First-principles data

We ran r2SCAN+rVV10 with HSE06 band edges on orthorhombic SrSnO3(101) on top of orthorhombic BiInO3(110), coincidence cell 3 and found that its valence offset (film less substrate) is -1.28 eV and its conduction offset (film less substrate) is -1.55 eV. When monoclinic Ga2O3(100) on top of trigonal Te(10-10) is calculated with r2SCAN+rVV10 with HSE06 band edges, the valence offset (film less substrate) is -3.53 eV and the conduction offset (film less substrate) is 0.225 eV. We ran r2SCAN+rVV10 on a cubic CdF2(111)/monoclinic BiO2(111) junction and found that its work of separation is 1.32 J/m², its shortest distance across is 2.21 Å and its interface dipole is -0.414 eV. We ran r2SCAN meta-GGA on the NiSb/BP(110) metal-semiconductor junction and found that its interface energy is 1.51 J/m². When Be2Ga5Si2BAs10 [I-4] is calculated with r2SCAN meta-GGA, the volume is 20.1 Å³/atom. We ran r2SCAN meta-GGA on trigonal Ti2C [R-3m] and found that its density is 4.52 g/cm³, its energy above competing phases is 20 meV/atom, its cohesive energy is 6.39 eV/atom and its states at Fermi level is 0.67 per eV per atom. When a Ga0.25In0.75As/In0.1875Al0.8125As0.8125Sb0.1875 heterostructure, (001) orientation, at the in-plane lattice constant of AlAs0.25Sb0.75 is calculated with HSE06+SOC, the electron barrier from the first layer into the second is 1.00 eV, the hole barrier from the first layer into the second is 0.122 eV, the theoretical first layer's gap is 0.319 eV and the theoretical second layer's gap is 1.44 eV. We ran an estimate of the branch point (r2SCAN+rVV10) on TlGa3O6 [Pna21] and found that its height of the branch point above the valence-band top is 2.87 eV. We ran r2SCAN+rVV10 with HSE06 band edges on cubic KMgF3(100) on top of orthorhombic NaMgF3(101) and found that its valence offset (film less substrate) is -0.119 eV and its conduction offset (film less substrate) is 0.0691 eV. We ran r2SCAN+rVV10 with HSE06 band edges on a Fe(110) coating on rhombohedral trifluoride-structured AlF3(01−12) and found that its electron barrier is 2.54 eV. We ran HSE06+SOC on a Ga0.625In0.375As/In0.1875Al0.5Ga0.3125As heterostructure, (001) orientation, at the in-plane lattice constant of In0.125Al0.875As and found that its electron barrier from the first layer into the second is 0.588 eV, its hole barrier from the first layer into the second is 0.354 eV, its theoretical first layer's gap is 0.788 eV and its theoretical second layer's gap is 1.73 eV. We ran r2SCAN+rVV10 on a cubic CaF2(110)/cubic Ge(110) junction, coincidence cell 2 and found that its work of separation is 0.622 J/m², its shortest distance across is 2.04 Å and its interface dipole is -2.52 eV. When zinc-blende CoN is calculated with r2SCAN meta-GGA, the density is 6.30 g/cm³, the energy above competing phases is 119 meV/atom, the cohesive energy is 4.65 eV/atom and the states at Fermi level is 0.47 per eV per atom. When Pm-3m TbHg(100) on Fm-3m LiCl(100) is calculated with r2SCAN+rVV10 with HSE06 band edges (remark: this method failed a lab check: a barrier's change between two metals on one substrate; 4f levels left out), the electron barrier is 2.28 eV and the hole barrier is 5.61 eV. When an InAs/Al0.375In0.625As heterostructure, (001) orientation, at the in-plane lattice constant of Al0.375In0.625As is calculated with HSE06+SOC, the electron barrier from the first layer into the second is 0.511 eV, the hole barrier from the first layer into the second is 0.269 eV, the theoretical first layer's gap is 0.319 eV and the theoretical second layer's gap is 1.10 eV. We ran r2SCAN+rVV10 with HSE06 band edges on cubic SrO(100) on top of rhombohedral RbLaO2(10-14) and found that its valence offset (film less substrate) is 0.188 eV and its conduction offset (film less substrate) is 0.217 eV. We ran r2SCAN+rVV10 on a cubic K2S(110)/cubic RbI(110) junction and found that its work of separation is 0.449 J/m², its shortest distance across is 3.09 Å and its interface dipole is 0.109 eV. We ran r2SCAN+rVV10 on a cubic NaBr(110)/cubic CdSe(110) junction, coincidence cell 3 and found that its work of separation is 0.617 J/m², its shortest distance across is 2.78 Å and its interface dipole is -0.856 eV. We ran r2SCAN+rVV10 on a trigonal Co2AlSi2(11-20)/cubic MgO(100) junction, coincidence cell 2 and found that its shortest distance across is 1.84 Å and its interface dipole is 1.49 eV. We ran HSE06+SOC on Ge/Zn0.25Mg0.75S on GaAs(110) (remark: this method failed a lab check: barrier for electrons) and found that its electron barrier from the first layer into the second is 0.292 eV. When cubic Cu2O(111) on top of trigonal HfS2(0001) is calculated with r2SCAN+rVV10 with HSE06 band edges, the valence offset (film less substrate) is 0.880 eV and the conduction offset (film less substrate) is 0.986 eV. We ran HSE06 with r2SCAN's spin-orbit shift on PbFI/BiTeCl bilayer and found that its theoretical upper sheet's gap is 2.77 eV. We ran r2SCAN+rVV10 on a cubic Cs2PtCl6(110)/cubic Lu2Ti2O7(110) junction and found that its work of separation is 0.532 J/m², its shortest distance across is 2.85 Å and its interface dipole is 0.0688 eV. When MoSeS on MoSTe is calculated with r2SCAN+rVV10, the binding energy is 18.1 meV/Å², the spacing is 3.65 Å and the interface dipole is 0.176 eV.